{"compound": "amorphous phase of In-Ga-Zn-O with 3:1:1 cation stoichiometry", "system": "In atom (neighbours O at 2.12, 2.13, 2.14, 2.17, 2.28 and 2.32 Å; nearest metal In at 3.05 Å; 2.68 Å from the defect) at interstitial H (charge +1; as a hydroxyl; nearest metals In at 2.6 Å, Zn at 2.7 Å, In at 2.7 Å, Ga at 2.7 Å and In at 2.8 Å)", "method": "LAK on r²SCAN geometries", "remark": "such values missed their lab check, which had only other elements; a learned potential made the glass", "C_Q(¹¹⁵In) [MHz]": 243, "η (EFG)": 0.38}
{"compound": "amorphous InGaZnO4 (cooled at 3 K/ps)", "system": "In atom (bonded to 6 O; to 5 O without the defect; 3.24 Å from the defect) at interstitial H (charge -1; as H on metal; nearest metals Ga at 1.7 Å, Zn at 1.8 Å, Ga at 2.5 Å, In at 2.9 Å and In at 3.2 Å)", "method": "LAK on r²SCAN geometries", "remark": "such values missed their lab check, which had only other elements; a learned potential made the glass; usually not the lowest form at this charge", "C_Q(¹¹⁵In) [MHz]": 246}
{"compound": "non-crystalline In2O3", "system": "In atom (bonded to 5 O; 3.98 Å from the defect) at interstitial H (charge +1; as a hydroxyl; nearest metals In at 2.6 Å, In at 2.8 Å, In at 2.9 Å, In at 3.2 Å and In at 3.3 Å)", "method": "HSE06 on r²SCAN geometries", "remark": "such values missed their lab check, which had only other elements; a learned potential made the glass", "C_Q(¹¹⁵In) [MHz]": 277}
{"compound": "amorphous phase of In-Ga-Zn-O with 3:1:2 cation stoichiometry", "system": "In atom (bonded to 6 O; 3.38 Å from the defect) at interstitial H (charge +1; as a hydroxyl; nearest metals In at 2.6 Å, In at 2.7 Å, In at 2.8 Å, Ga at 2.8 Å and In at 2.9 Å)", "method": "LAK on r²SCAN geometries", "remark": "such values missed their lab check, which had only other elements; a learned potential made the glass", "C_Q(¹¹⁵In) [MHz]": -258}
{"compound": "amorphous phase of In-Ga-Zn-O with 4:1:1 cation stoichiometry", "system": "In atom (bonded to 6 O; to 5 O without the defect; 2.84 Å from the defect) at an O vacancy holding one H (charge -1; as H on metal; the missing O was bonded to 4 In; nearest metals In at 1.8 Å, In at 2.0 Å, In at 2.6 Å, In at 2.8 Å and In at 3.4 Å)", "method": "r2SCAN", "remark": "such values missed their lab check, which had only other elements; a learned potential made the glass; it may ionize in a larger cell; metals trap two of the electrons, and in HSE06 such forms are almost never as stable as charge +1", "C_Q(¹¹⁵In) [MHz]": 300, "η (EFG)": 0.69}
{"compound": "amorphous In-Ga-Zn oxide (In:Ga:Zn = 5:1:3)", "system": "In atom (bonded to 5 O; 3.29 Å from the defect) at an O vacancy holding one H (charge -1; as H on metal; the missing O was bonded to 2 In, 1 Ga and 1 Zn; nearest metals In at 1.8 Å, In at 1.9 Å, In at 2.7 Å, In at 3.3 Å and Ga at 3.6 Å)", "method": "LAK on r²SCAN geometries", "remark": "such values missed their lab check, which had only other elements; a learned potential made the glass; it may ionize in a larger cell; metals trap two of the electrons, and in HSE06 such forms are almost never as stable as charge +1", "C_Q(¹¹⁵In) [MHz]": -207}
{"compound": "amorphous phase of In-Ga-Zn-O with 2:1:3 cation stoichiometry", "system": "In atom (bonded to 6 O; to 5 O without the defect; 3.84 Å from the defect) at interstitial H (charge -1; as H on metal; nearest metals Zn at 1.6 Å, Zn at 1.7 Å, In at 2.9 Å, In at 3.1 Å and Zn at 3.3 Å)", "method": "HSE06 on r²SCAN geometries", "remark": "such values missed their lab check, which had only other elements; a learned potential made the glass; usually not the lowest form at this charge", "C_Q(¹¹⁵In) [MHz]": 174}
{"compound": "amorphous In-Ga oxide (In:Ga = 2:1)", "system": "In atom (neighbours O at 2.06, 2.10, 2.12 and 2.15 Å; H at 1.88 Å; nearest metal Ga at 3.18 Å; 1.88 Å from the defect) at interstitial H (charge -1; as H on metal; nearest metals In at 1.9 Å, In at 1.9 Å, In at 2.8 Å, In at 3.0 Å and In at 3.3 Å)", "method": "LAK on r²SCAN geometries", "remark": "such values missed their lab check, which had only other elements; a learned potential made the glass; usually not the lowest form at this charge; includes a lasting rearrangement of the glass", "C_Q(¹¹⁵In) [MHz]": 189, "η (EFG)": 0.62}
{"compound": "amorphous indium zinc oxide with an atomic In:Zn ratio of 1:2", "system": "In atom (with a share of the trapped electrons; neighbours O at 2.22, 2.22, 2.35 and 2.43 Å; nearest metal Zn at 2.69 Å; 1.93 Å from the defect) at an O vacancy holding one H (charge -1; as H on metal; the missing O was bonded to 1 In and 3 Zn; nearest metals In at 1.9 Å, Zn at 1.9 Å, Zn at 2.3 Å, Zn at 2.4 Å and Zn at 3.6 Å)", "method": "r2SCAN", "remark": "such values missed their lab check, which had only other elements; a learned potential made the glass; it may ionize in a larger cell; metals trap two of the electrons, and in HSE06 such forms are almost never as stable as charge +1", "C_Q(¹¹⁵In) [MHz]": -276, "η (EFG)": 0.82}
{"compound": "amorphous phase of In-Ga-Zn-O with 2:1:1 cation stoichiometry", "system": "In atom (bonded to 5 O at 2.04 to 2.36 Å), pristine, quenched model 4", "method": "LAK on r²SCAN geometries", "remark": "such values missed their lab check, which had only other elements; a learned potential made the glass", "C_Q(¹¹⁵In) [MHz]": -325}
{"compound": "amorphous phase of In-Ga-Zn-O with 4:2:3 cation stoichiometry", "system": "In atom (with a share of the trapped electrons; neighbours O at 2.15, 2.19 and 2.35 Å; H at 2.09 Å; nearest metal In at 2.75 Å; 1.44 Å from the defect) at an O vacancy holding one H (charge -1; as H on metal; the missing O was bonded to 3 In; nearest metals In at 1.4 Å, In at 2.1 Å, In at 2.3 Å, Zn at 2.9 Å and Zn at 3.3 Å)", "method": "HSE06 on r²SCAN geometries", "remark": "such values missed their lab check, which had only other elements; a learned potential made the glass; it may ionize in a larger cell; metals trap two of the electrons, and in HSE06 such forms are almost never as stable as charge +1", "C_Q(¹¹⁵In) [MHz]": 196, "η (EFG)": 0.63}
{"compound": "amorphous phase of In-Ga-Zn-O with 2:2:1 cation stoichiometry", "system": "In atom (bonded to 6 O; to 5 O without the defect; 2.62 Å from the defect) at interstitial H (charge -1; as a hydroxyl; nearest metals In at 2.6 Å, In at 2.6 Å, In at 2.8 Å, Zn at 3.1 Å and In at 3.2 Å)", "method": "LAK on r²SCAN geometries", "remark": "such values missed their lab check, which had only other elements; a learned potential made the glass; metals trap two of the electrons, and in HSE06 such forms are almost never as stable as charge +1; includes a lasting rearrangement of the glass", "C_Q(¹¹⁵In) [MHz]": 110}
{"compound": "amorphous indium gallium oxide with an atomic In:Ga ratio of 1:1", "system": "In atom (bonded to 5 O; 2.61 Å from the defect) at interstitial H (charge -1; as a hydroxyl; nearest metals Ga at 2.4 Å, In at 2.6 Å, Ga at 2.9 Å, Ga at 3.0 Å and Ga at 3.1 Å)", "method": "HSE06 on r²SCAN geometries", "remark": "such values missed their lab check, which had only other elements; a learned potential made the glass; metals trap two of the electrons, and in HSE06 such forms are almost never as stable as charge +1; includes a lasting rearrangement of the glass", "C_Q(¹¹⁵In) [MHz]": -220}
{"compound": "amorphous In-Ga-Zn oxide (In:Ga:Zn = 5:1:6)", "system": "In atom (bonded to 5 O; 3.23 Å from the defect) at interstitial H (charge -1; as a hydroxyl; nearest metals Zn at 2.4 Å, Ga at 2.5 Å, Zn at 2.6 Å, In at 2.8 Å and In at 3.0 Å)", "method": "LAK on r²SCAN geometries", "remark": "such values missed their lab check, which had only other elements; a learned potential made the glass; it may ionize in a larger cell; metals trap two of the electrons, and in HSE06 such forms are almost never as stable as charge +1", "C_Q(¹¹⁵In) [MHz]": -134}
{"compound": "amorphous phase of In-Ga-Zn-O with 10:1:1 cation stoichiometry", "system": "In atom (bonded to 5 O; 3.21 Å from the defect) at interstitial H (charge +1; as a hydroxyl; nearest metals In at 2.6 Å, In at 2.7 Å, In at 2.8 Å, Ga at 3.0 Å and In at 3.2 Å)", "method": "HSE06 on r²SCAN geometries", "remark": "such values missed their lab check, which had only other elements; a learned potential made the glass", "C_Q(¹¹⁵In) [MHz]": -147}
{"compound": "amorphous phase of In-Ga-Zn-O with 1:2:1 cation stoichiometry", "system": "In atom (bonded to 5 O and 1 H; to 5 O without the defect; 2.44 Å from the defect) at interstitial H (charge -1; as H on metal; nearest metals Ga at 1.7 Å, In at 2.1 Å, In at 2.4 Å, Zn at 2.8 Å and In at 3.0 Å)", "method": "LAK on r²SCAN geometries", "remark": "such values missed their lab check, which had only other elements; a learned potential made the glass; usually not the lowest form at this charge; includes a lasting rearrangement of the glass", "C_Q(¹¹⁵In) [MHz]": 230}
{"compound": "amorphous In-Ga-Zn oxide (In:Ga:Zn = 3:2:1)", "system": "In atom (bonded to 5 O; 3.83 Å from the defect) at an O vacancy (charge +2; the missing O was bonded to 3 In and 1 Ga; nearest metals Ga at 2.1 Å, In at 2.3 Å, In at 2.4 Å, In at 2.8 Å and Zn at 2.9 Å)", "method": "LAK on r²SCAN geometries", "remark": "such values missed their lab check, which had only other elements; a learned potential made the glass; includes a lasting rearrangement of the glass", "C_Q(¹¹⁵In) [MHz]": -193}
{"compound": "amorphous In-Ga-Zn oxide (In:Ga:Zn = 1:3:2)", "system": "In atom (bonded to 6 O at 2.04 to 2.62 Å), defect-free, quenched sample 5", "method": "LAK on r²SCAN geometries", "remark": "such values missed their lab check, which had only other elements; a learned potential made the glass", "C_Q(¹¹⁵In) [MHz]": -226}
{"compound": "amorphous In-Ga-Zn oxide (In:Ga:Zn = 1:1:2)", "system": "In atom (bonded to 6 O; 3.44 Å from the defect) at interstitial H (charge +1; as a hydroxyl; nearest metals Zn at 2.3 Å, Zn at 2.5 Å, Ga at 2.5 Å, In at 2.9 Å and Ga at 3.0 Å)", "method": "r2SCAN", "remark": "such values missed their lab check, which had only other elements; a learned potential made the glass", "C_Q(¹¹⁵In) [MHz]": -174, "η (EFG)": 0.39}
{"compound": "amorphous phase of In-Ga-Zn-O with 2:1:2 cation stoichiometry", "system": "In atom (with a share of the trapped electrons; neighbours O at 2.16, 2.17, 2.21 and 2.25 Å; nearest metal Zn at 2.62 Å; 2.85 Å from the defect) at interstitial H (charge -1; as a hydroxyl; nearest metals Zn at 2.4 Å, Zn at 2.4 Å, Zn at 2.6 Å, In at 2.9 Å and In at 3.0 Å)", "method": "r2SCAN", "remark": "such values missed their lab check, which had only other elements; a learned potential made the glass; it may ionize in a larger cell; metals trap two of the electrons, and in HSE06 such forms are almost never as stable as charge +1; includes a lasting rearrangement of the glass", "C_Q(¹¹⁵In) [MHz]": -198, "η (EFG)": 0.57}
{"compound": "amorphous In-Ga-Zn oxide (In:Ga:Zn = 1:4:1)", "system": "In atom (bonded to 5 O; 3.88 Å from the defect) at an O vacancy holding one H (charge +1; as H on metal; the missing O was bonded to 3 Ga; nearest metals Ga at 1.8 Å, Ga at 2.0 Å, Ga at 2.2 Å, Ga at 3.1 Å and Zn at 3.1 Å)", "method": "HSE06 on r²SCAN geometries", "remark": "such values missed their lab check, which had only other elements; a learned potential made the glass", "C_Q(¹¹⁵In) [MHz]": -104}
{"compound": "amorphous indium zinc oxide with an atomic In:Zn ratio of 1:3", "system": "In atom (bonded to 5 O and 1 H; to 6 O without the defect; 1.80 Å from the defect) at an O vacancy holding two H (charge 0; as two H on metals; the missing O was bonded to 3 In and 1 Zn; nearest metals In at 2.1 Å, Zn at 2.1 Å, In at 2.2 Å, In at 2.6 Å and Zn at 2.9 Å)", "method": "r2SCAN", "remark": "such values missed their lab check, which had only other elements; a learned potential made the glass", "C_Q(¹¹⁵In) [MHz]": -310, "η (EFG)": 0.52}
{"compound": "amorphous In-Zn oxide (In:Zn = 1:1)", "system": "In atom (with a share of the trapped electrons; neighbours O at 2.21, 2.27, 2.36 and 2.41 Å; nearest metal Zn at 2.82 Å; 1.48 Å from the defect) at an O vacancy (charge 0; the missing O was bonded to 1 In and 3 Zn; nearest metals In at 1.5 Å, Zn at 1.7 Å, Zn at 2.4 Å, Zn at 2.4 Å and In at 3.4 Å)", "method": "HSE06 on r²SCAN geometries", "remark": "such values missed their lab check, which had only other elements; a learned potential made the glass", "C_Q(¹¹⁵In) [MHz]": -215, "η (EFG)": 0.36}
{"compound": "amorphous indium gallium oxide with an atomic In:Ga ratio of 3:1", "system": "In atom (bonded to 5 O; to 6 O without the defect; 2.59 Å from the defect) at an O vacancy holding one H (charge -1; as H on metal; the missing O was bonded to 3 In and 1 Ga; nearest metals Ga at 1.3 Å, In at 1.7 Å, In at 2.6 Å, In at 2.6 Å and In at 3.7 Å)", "method": "HSE06 on r²SCAN geometries", "remark": "such values missed their lab check, which had only other elements; a learned potential made the glass; metals trap two of the electrons, and in HSE06 such forms are almost never as stable as charge +1", "C_Q(¹¹⁵In) [MHz]": -158}
{"compound": "amorphous phase of In-Ga-Zn-O with 1:1:4 cation stoichiometry", "system": "In atom (bonded to 6 O; 3.79 Å from the defect) at an O vacancy holding one H (charge -1; as H on metal; the missing O was bonded to 1 In and 3 Zn; nearest metals Zn at 1.6 Å, Zn at 1.8 Å, In at 2.0 Å, Zn at 2.1 Å and Zn at 3.5 Å)", "method": "HSE06 on r²SCAN geometries", "remark": "such values missed their lab check, which had only other elements; a learned potential made the glass; it may ionize in a larger cell; metals trap two of the electrons, and in HSE06 such forms are almost never as stable as charge +1; the sign means little, as η is near 1", "C_Q(¹¹⁵In) [MHz]": 126}